Calculated properties

r²SCAN predicts that layered perovskite strontium orthotitanate has a per-atom electron population of the occupied Ti(3d) states of 2.0, a mean energy of the filled titanium 3d states measured from the valence band edge of -3.02 eV, a per-atom electron population of the occupied O(2p) states of 5.1 and a mean energy of the filled oxygen 2p states measured from the valence band edge of -1.77 eV.

r²SCAN gives Sr$_2$BiZnO$_5$ (strontium bismuth zinc oxide) in Cmc2$_1$ a per-atom electron population of the occupied Bi(6s) states of 1.5, an occupied Bi 6s band centre relative to E$_F$ of -9.53 eV, a per-atom electron population of the occupied Bi(6p) states of 1.3, an occupied Bi 6p band centre relative to E$_F$ of -4.99 eV, a per-atom electron population of the occupied Zn(3d) states of 9.9 and an occupied Zn 3d band centre relative to E$_F$ of -5.74 eV.

r²SCAN gives Pd5AlTe in P4/mmm a per-atom electron population of the occupied Te(5p) states of 4.1 and an occupied Te 5p band centre relative to E$_F$ of -4.93 eV.

r²SCAN gives LaCoPdSi$_2$ (lanthanum cobalt palladium silicide) in I$\bar{4}$m2 a per-atom electron population of the occupied Pd(4d) states of 9.2, an occupied Pd 4d band centre relative to E$_F$ of -4.08 eV, a per-atom electron population of the occupied Si(3p) states of 3.0 and an occupied Si 3p band centre relative to E$_F$ of -3.26 eV.